1. hexagonal CuZr₅Sb₃ [P6₃/mcm, no. 193], sodium on the zirconium site (8-fold site), 1/20 substitution: hybrid DFT (HSE06) substitution energy 1.77 eV
2. tetragonal ZrMg₂O₄ [I4₁/amd, no. 141], gold on the magnesium site, 1/8 substitution: DFT (r2SCAN) substitution energy 7.77 eV